Calculated properties

With r²SCAN+rVV10, we obtain for F-43m CdTe(110) on P63/mmc InGaO3(10-12) a work of separation (WoS) of 0.626 J m⁻², a shortest distance across the interface of 2.18 Å and an interface dipole potential step ΔV of -0.792 eV.
With r²SCAN+rVV10 with HSE06 band edges, we obtain for C2/c ZnSiO3(110) on R-3m CsICl2(01-12) a valence band offset (film relative to the substrate) of -1.18 eV and a conduction band offset (film relative to the substrate) of 1.16 eV.
With r²SCAN+rVV10 with HSE06 band edges, we obtain for a film of YInO3 (10-10) (P6_3cm) on AuI (001) (P4_2/ncm) a valence band offset (film relative to the substrate) of -1.36 eV and a conduction band offset (film relative to the substrate) of 0.111 eV.
Calculations on P42/mnm TaO2(100) on Fm-3m Cu(110), fit 2 with r²SCAN+rVV10 yield a work of separation (WoS) of 1.24 J m⁻², a shortest distance across the interface of 1.91 Å and an interfacial contact potential of 0.00969 eV.
Calculations on AlSiP (No. 160) with r²SCAN yield an enthalpy of formation of -0.44 eV per atom.
Calculations on MoTeSe/PtTe2 bilayer with r²SCAN+rVV10 with HSE06 band edges (remark: this method failed a lab check: barrier for holes) yield a valence band offset (bottom layer relative to the top layer) of 1.12 eV.
Calculations on Pt (111) (Fm-3m)/RbNdO2 (10-14) (R-3m), fit 3 with r²SCAN+rVV10 with HSE06 band edges (remark: this method failed a lab check: a barrier's change between two metals on one substrate; 4f levels left out) yield a φ_Bn of 3.39 eV and a φ_Bp of 1.40 eV.
Calculations on P63/mmc Ti3SiC2(0001) on P63/mmc Ru(0001), fit 2 with r²SCAN+rVV10 yield a work of separation (WoS) of 5.48 J m⁻², a shortest distance across the interface of 2.46 Å and an interfacial contact potential of -0.313 eV.
With r²SCAN+rVV10, we obtain for Pm-3m BaZrO3(100) on I-4 InPS4(100) a work of separation (WoS) of 0.243 J m⁻², a shortest distance across the interface of 2.97 Å and an interface dipole potential step ΔV of -0.775 eV.
Calculations on a film of Li2Te (111) (Fm-3m) on WSe2 (0001) (P6_3/mmc) with r²SCAN+rVV10 with HSE06 band edges yield a valence band offset (film relative to the substrate) of 0.810 eV and a conduction band offset (film relative to the substrate) of 2.31 eV.
Calculations on In0.5625Al0.1875Ga0.25As/In0.75Ga0.25As0.1875P0.8125 on InP(001) with HSE06+SOC yield a conduction band offset (second layer relative to the first layer) of 0.119 eV, a valence band offset (first layer relative to the second layer) of 0.192 eV, a calculated band gap of the first layer of 0.882 eV and a calculated band gap of the second layer of 1.19 eV.
With r²SCAN, we obtain for Co3Sc on an amorphous HfO2 substrate (remark: a learned potential made the glass) a work function of the separated electrode of 3.30 eV and an ideal work of separation with unrelaxed surfaces of 3.77 J m⁻².
Calculations on AgNb on an amorphous HfO2 substrate with r²SCAN (remark: a learned potential made the glass; this method failed a lab check: effective work function on HfO₂) yield a gate electrode EWF of 3.86 eV.
Calculations on ZrGe (110) (Pnma) covered by Mg (0001) (P6_3/mmc) with r²SCAN+rVV10 yield a work of separation (WoS) of 1.49 J m⁻², a shortest distance across the interface of 2.62 Å and an interfacial contact potential of 0.219 eV.
Calculations on SnO on WTe2 with HSE06 with r²SCAN's spin-orbit shift yield a calculated band gap of the bottom layer of 1.14 eV and a calculated band gap of the top layer of 3.96 eV.
Calculations on Al2O3 (0001) (R-3c) covered by Sr2NI (0001) (R-3m) with r²SCAN+rVV10 yield a work of separation (WoS) of 0.269 J m⁻², a shortest distance across the interface of 2.93 Å and an interface dipole potential step ΔV of -1.01 eV.
Calculations on Al4CO4 (010) (Cmc2_1) covered by WS2 (0001) (P6_3/mmc) with r²SCAN+rVV10 yield a work of separation (WoS) of 0.241 J m⁻², a shortest distance across the interface of 2.99 Å and an interface dipole potential step ΔV of 0.0860 eV.
With HSE06 with r²SCAN's spin-orbit shift, we obtain for Mo0.75W0.25Te2/PtSTe bilayer a calculated band gap of the bottom layer of 1.23 eV and a calculated band gap of the top layer of 1.33 eV.
With r²SCAN+rVV10, we obtain for HfSeS/Mo0.25W0.75Te2 bilayer (remark: unreliable, as it has next to no gap) an interlayer binding energy per unit area of 15.5 meV/Å², an interlayer distance d of 3.60 Å and a potential step due to the interface dipole of 0.124 eV.
Calculations on HfMo2 (100) (Fd-3m) covered by FePt (001) (P4/mmm), fit 2 with r²SCAN+rVV10 yield a work of separation (WoS) of 4.64 J m⁻², a shortest distance across the interface of 2.43 Å and an interfacial contact potential of 0.884 eV.
Calculations on CuAlO2 (11-20) (P6_3/mmc) covered by Mo2N (101) (I4_1/amd) with r²SCAN+rVV10 (remark: this method failed a lab check: work of separation) yield a work of separation (WoS) of 2.44 J m⁻².
Calculations on Sc3Si5 on top of Cd2SeTe (110) with r²SCAN yield a γ_int of 0.131 J m⁻².
Calculations on Ba4Sb2O (001) (I4/mmm) covered by Si (100) (Fd-3m) with r²SCAN+rVV10 yield a work of separation (WoS) of 1.10 J m⁻², a shortest distance across the interface of 2.75 Å and an interface dipole potential step ΔV of 2.14 eV.
With r²SCAN+rVV10 with HSE06 band edges, we obtain for a film of ZnSnP2 (110) (I-42d) on CuInSe2 (110) (I-42d) a valence band offset (film relative to the substrate) of -0.0879 eV and a conduction band offset (film relative to the substrate) of 0.888 eV.
With r²SCAN+rVV10, we obtain for Si3Ge (112) (P-4m2) [diamond structure (110)] covered by MgPd (110) (Pm-3m) (remark: this method failed a lab check: work of separation) a work of separation (WoS) of 2.50 J m⁻².
Calculations on PdF4 (100) (Fdd2) covered by Pd (111) (Fm-3m) with r²SCAN+rVV10 (remark: this method failed a lab check: work of separation) yield a work of separation (WoS) of 2.20 J m⁻².
Calculations on Fm-3m Tl2PtCl6(111) on P63/mmc WSe2(0001) with r²SCAN+rVV10 with HSE06 band edges yield a valence band offset (film relative to the substrate) of -1.96 eV and a conduction band offset (film relative to the substrate) of -0.813 eV.
Calculations on Ni(111) on Sr-ended SrHfO3(010) (orthorhombic perovskite structure) with r²SCAN+rVV10 yield an equilibrium interfacial distance d_0 of 2.37 Å.
With r²SCAN+rVV10, we obtain for La2O3 (0001) (P-3m1) covered by Si (111) (Fd-3m) a shortest distance across the interface of 1.71 Å.
With r²SCAN+rVV10, we obtain for InSe (0001) (R3m) covered by ZrTe2 (0001) (P-3m1) a shortest distance across the interface of 3.86 Å and an interface dipole potential step ΔV of -0.0488 eV.
Calculations on Pm-3m VRh3(110) on P2/c Lu2WO6(001) with r²SCAN+rVV10 (remark: this method failed a lab check: work of separation) yield a work of separation (WoS) of 2.90 J m⁻².
Calculations on Mo5Ge3 (110) (I4/mcm) covered by Ni (110) (Fm-3m) with r²SCAN+rVV10 yield a work of separation (WoS) of 4.74 J m⁻², a shortest distance across the interface of 2.24 Å and an interfacial contact potential of -0.201 eV.